Formula  Symmetry  Functional  Adsorption energy ΔE_ads of CO calculated with the BEEF-vdW functional [eV]
(130)-oriented B3 Co1 Mo3 surface  Cmcm, No. 63  BEEF-vdW, on RPBE's structures  -1.88